Calculated properties

orthorhombic KY$_{2}$CuS$_{4}$ (Cmcm, no. 63) by Boltzmann equation in r2SCAN → r2SCAN coherence fraction κ$_{C}$/(κ$_{P}$ + κ$_{C}$) at room temperature 5.39 %, highest-to-lowest directional ratio of lattice thermal conductivity κ$_{l}$ at room temperature obtained by solving the BTE with r2SCAN force constants 1.85, lowest directional κ$_{L}$ at room temperature (r2SCAN, phonon BTE) 2.40 W/(m·K), mean relative phonon linewidth at room temperature (r2SCAN) 2.1 %, directionally averaged lattice thermal conductivity κ$_{L}$ at room temperature from the r2SCAN phonon BTE 3.19 W/(m·K)
half-Heusler ScRhTe by HSE06 → formation energy per atom -1.36 eV atom⁻¹
orthorhombic YNiGe$_{3}$ (Cmmm, no. 65), compare: mixture by PBEsol against the same mixture relaxed again → formation energy with respect to competing phases (PBEsol) -34 meV/atom
titanite-type CaAlTaO$_{5}$ by HSE06 → theoretical E$_{g}$^dir 5.69 eV, calculated density 5.38 g/cm³, formation energy ΔE$_{cp}$ relative to the most competing phases -7 meV/atom
Ag2HgSiTeSe3 (Cm) by HSE06 → theoretical bandgap energy 0.81 eV
orthorhombic NbCoB$_{2}$ (Pnma, no. 62) by r²SCAN → maximum on-site magnetic moment 1.12 μB, J$_{s}$ 0.00 T, spin polarization ratio at the Fermi energy (absolute value) 0.00 %, min(E$_{non}$-FM) − E$_{FM}$ -18 meV per magnetic atom
Y3Al (P63/mmc) by r²SCAN → calculated density 4.42 g/cm³, formation energy ΔE$_{cp}$ relative to the most competing phases 43 meV/atom, crystal binding energy relative to isolated atoms 4.20 eV atom⁻¹, Fermi-level density of states 0.92 per eV per atom
orthorhombic NaMg$_{2}$F$_{5}$ (Cmcm, no. 63) by HSE06 → theoretical bandgap energy 8.62 eV
tetragonal HfNi$_{2}$Al$_{5}$ (I4/mmm, no. 139) by r2SCAN+rVV10 → compression modulus 137 GPa
MgTeO4 (P2/c) by HSE06, of the electrons alone, at long wavelengths → double refraction 0.145, refractive index n 1.846
normal spinel magnesium orthotitanate by r2SCAN+U → theoretical bandgap energy 5.10 eV
orthorhombic copper germanium sulfide (Imm2, no. 44), (100) facet by r²SCAN → specific surface energy 0.38 J/m²
Be2C (Fm-3m) by r2SCAN+rVV10 → a-axis lattice thermal conductivity at room temperature (r2SCAN, phonon BTE) 110.95 W/(m·K), κ$_{L}$ along b at room temperature (r2SCAN, phonon BTE) 110.95 W/(m·K), lattice thermal conductivity along the c axis at room temperature (BTE, r2SCAN) 110.95 W/(m·K), phonon mean-free-path at a normalised accumulated thermal conductivity of 0.5 at room temperature (Peierls–Boltzmann equation, r²SCAN) 64.0 nm, isotopically pure average lattice thermal conductivity at room temperature (r2SCAN, BTE) 112.15 W/(m·K), r2SCAN BTE 4ph share of heat-carrying phonon scattering at room temperature 7.8 %; vs experimental value: thermal conductivity 21 W/(m K) (CaF2 type), thermal conductivity 21 W/(m K) (cubic, 293 K)
chalcopyrite lithium gallium telluride by at 0 K, r2SCAN+rVV10 → largest clamped electro-optic coefficient 5.19 pm/V, maximum clamped electro-optic figure of merit n³r 89.0 pm/V, maximum clamped electro-optic figure of merit n³r/ε (ε along the field) 9.95 pm/V
MnHfCl6 (P-31c) by r2SCAN+U+rVV10 (remark: without scattering by spins) → κ$_{ph}$,a (300 K, r2SCAN+U BTE) 1.76 W/(m·K), κ$_{lat}$,b (300 K, BTE, r²SCAN+U) 1.76 W/(m·K), κ$_{L}$ along c at room temperature (r2SCAN+U, phonon BTE) 0.59 W/(m·K), average κ$_{L}$ at room temperature without isotope scattering (r2SCAN+U, phonon BTE) 1.38 W/(m·K), largest principal value of the r2SCAN+U+vdW lattice thermal conductivity tensor at room temperature 1.8 W/(m·K)
monoclinic W$_{3}$Sb$_{2}$O$_{12}$ (P2$_{1}$/c, no. 14) by HSE06 → net magnetization 0.00 Bohr magnetons per atom
tetragonal ordered CaTe$_{0.8}$Se$_{0.2}$ (I-4m2, no. 119) by HSEsol → net magnetization 0.00 Bohr magnetons per atom
hexagonal Sc$_{3}$IrAl$_{3}$Si$_{2}$ (P-62m, no. 189), gap: HSE06, wavelength: 193, period: 100, width: 30, height: 150 by Meep, on r2SCAN → wire-grid polarizer extinction ratio at 193 nm 20.7 dB, WGP transmittance at 193 nm 32 %
monoclinic Mg$_{2}$ZnTe$_{3}$ (Cc, no. 9), (010) facet by r²SCAN → specific surface energy 0.34 J/m²
MgZn2Te3 (Cc) by r²SCAN → calculated density 4.92 g/cm³, formation energy ΔE$_{cp}$ relative to the most competing phases 13 meV/atom, crystal binding energy relative to isolated atoms 2.63 eV atom⁻¹
MgAl2S4 (Pnma) by Boltzmann equation in r2SCAN → off-diagonal share of the lattice thermal conductivity at room temperature from r2SCAN Boltzmann transport 8.00 %, highest-to-lowest directional ratio of lattice thermal conductivity κ$_{l}$ at room temperature obtained by solving the BTE with r2SCAN force constants 2.06, lowest directional κ$_{L}$ at room temperature (r2SCAN, phonon BTE) 3.54 W/(m·K), mean relative phonon linewidth at room temperature (BTE, r2SCAN) 1.40 %, directionally averaged lattice thermal conductivity κ$_{L}$ at room temperature from the r2SCAN phonon BTE 5.41 W/(m·K), direction-averaged κ$_{L}$ (r2SCAN, 300 K, 20 nm grains) 2.48 W/(m·K)
tetragonal ordered Mg$_{0.25}$Cd$_{0.5}$Zn$_{0.25}$Se (I-4, no. 82) by strained cells' stresses (r2SCAN+rVV10) → longitudinal elastic stiffness given to AMSET 80 GPa
scandium aluminate perovskite (Pnma, no. 62) by a model fitted to full electron-phonon transport (PBEsol, on bands fitted to HSE06's) → maximum n-type power factor (direction-averaged, from a model fitted to full matrix elements) 5.5 μW/(cm K²)
rock-salt lead selenide by HSE06+D3 → net magnetization 0.00 Bohr magnetons per atom
Gd3GaO6 (Cmc21) by Boltzmann equation in the hybrid HSE06 → κ$_{C}$/(κ$_{P}$ + κ$_{C}$) at room temperature (phonon BTE, HSE06) 8.89 %, mode-averaged relative phonon linewidth ⟨Γ/ω⟩ (HSE06 + BTE, 300 K) 2.21 %
cubic ordered Mg$_{0.75}$Cd$_{0.25}$S (P-43m, no. 215) by Boltzmann equation in r2SCAN → off-diagonal share of the lattice thermal conductivity at room temperature from r2SCAN Boltzmann transport 1.81 %, highest-to-lowest directional ratio of lattice thermal conductivity κ$_{l}$ at room temperature obtained by solving the BTE with r2SCAN force constants 1.00, lowest directional κ$_{L}$ at room temperature (r2SCAN, phonon BTE) 12.88 W/(m·K), mean relative phonon linewidth at room temperature (BTE, r2SCAN) 0.93 %, r2SCAN direction-averaged lattice thermal conductivity κ$_{L}$ at room temperature 12.9 W/(m·K)
trigonal BaSiTeO$_{6}$ (P312, no. 149) by r²SCAN → calculated density 5.14 g/cm³, formation energy ΔE$_{cp}$ relative to the most competing phases 18 meV/atom, crystal binding energy relative to isolated atoms 5.18 eV atom⁻¹
triclinic Sc$_{2}$Zr$_{5}$O$_{13}$ (P1, no. 1) by HSE06 → theoretical E$_{g}$^dir 5.54 eV, theoretical E$_{g}$ (with SOC) 5.51 eV
monoclinic Cu$_{2}$ZnSiSe$_{3}$S (Cm, no. 8), temperature: 600 by Boltzmann equation in r2SCAN → directionally averaged lattice thermal conductivity κ$_{L}$ at 600 K from the r2SCAN phonon BTE 2.52 W/(m·K), lowest directional κ$_{L}$ at 600 K (r2SCAN, phonon BTE) 2.44 W/(m·K), highest-to-lowest directional ratio of lattice thermal conductivity κ$_{l}$ at 600 K obtained by solving the BTE with r2SCAN force constants 1.07, mean relative phonon linewidth at 600 K (BTE, r2SCAN) 5.85 %, off-diagonal share of the lattice thermal conductivity at 600 K from r2SCAN Boltzmann transport 6.44 %
trigonal SrGe$_{4}$O$_{9}$ (P321, no. 150) by HSE06 → net magnetization 0.00 Bohr magnetons per atom
YRh3 (P63/mmc), (11-24) surface by r²SCAN → vacuum work function 4.09 eV
tetragonal ordered CdSn$_{0.5}$Si$_{0.5}$P$_{2}$ (I-4, no. 82) by r²SCAN → a-axis lattice thermal conductivity at room temperature (r2SCAN, phonon BTE) 12.32 W/(m·K), κ$_{L}$ along b at room temperature (r2SCAN, phonon BTE) 12.32 W/(m·K), lattice thermal conductivity along the c axis at room temperature (BTE, r2SCAN) 10.94 W/(m·K), phonon mean-free-path at a normalised accumulated thermal conductivity of 0.5 at room temperature (Peierls–Boltzmann equation, r²SCAN) 385.9 nm, isotopically pure average lattice thermal conductivity at room temperature (r2SCAN, BTE) 12.20 W/(m·K), r2SCAN BTE 4ph share of heat-carrying phonon scattering at room temperature 13.0 %